Sr2BiF2 (strontium bismuth fluoride) (No. 139), (101) surface, 11.6-Å-thick slab | HSE06 (remark: doubtful) | E_vac − E_F: 1.89 eV
Co-Pt-Ni compound Co2PtNi3 (No. 38), (010) surface, 6.4-Å-thick slab | HSE06 (remark: doubtful: the run may have ended in a false, metastable or unconverged electronic or spin state) | E_vac − E_F: 4.36 eV
Ba2AgSi (barium silver silicide) (No. 160), (11-20) surface, 9.1-Å-thick slab | LDA | E_vac − E_F: 1.87 eV
Mg-Y-Au-Zn compound MgYAu4Zn2, (11-20)-oriented slab, ~9 Å thick, outermost Au replaced by Ag | r²SCAN | E_vac − E_F: 4.01 eV
Sc3SbSe2 (No. 15), (010) surface, 11.7-Å-thick slab | r2SCAN+SOC | E_vac − E_F: 3.71 eV
Ca-Y-Rh compound CaY4Rh5 (No. 123), (110) surface, 9.6-Å-thick slab | optB88-vdW | E_vac − E_F: 3.75 eV
Y5InTe4 (yttrium indium telluride) (No. 87), (001) surface, 9.1-Å-thick slab | r2SCAN+SOC | E_vac − E_F: 3.13 eV
Mg-Ru-Sn compound MgRu2Sn2 (No. 127), (100) surface, 11.2-Å-thick slab | optB88-vdW | E_vac − E_F: 4.61 eV
Zr-Au-Ag compound Zr2AuAg (No. 139), (100) surface, 6.3-Å-thick slab | HISS | E_vac − E_F: 3.81 eV
Ba-Ca-Mg compound Ba3CaMg (No. 63), (001) surface, 12.5-Å-thick slab | HSE06 | E_vac − E_F: 2.45 eV
Ba-Mg-Au compound Ba2MgAu, (110)-oriented slab, about 8 Å thick, orientation given in the ordered crystal's axes, with nickel in place of the outermost gold | MGGAC | E_vac − E_F: 2.28 eV
Ba-Ca-Au compound BaCa2Au2 (No. 139), (100) surface, 4.8-Å-thick slab | PBEsol | E_vac − E_F: 2.36 eV
Ba2Au2SnAs (barium gold tin arsenide) (No. 187), (11-20) surface, 6.9-Å-thick slab | r²SCAN | E_vac − E_F: 3.34 eV
Ga2S2Te (R-3m), sheet, 1 layer | rVV10 | E_vac − E_F: 5.44 eV
Sr2Cu3O5 (strontium copper oxide) (No. 65), (100) surface, 5.8-Å-thick slab | r2SCAN+D3(BJ) | E_vac − E_F: 3.84 eV
HfNi6Ge6 (hafnium nickel germanide) (No. 191), (10-11) surface, 3.8-Å-thick slab | BEEF-vdW | E_vac − E_F: 4.80 eV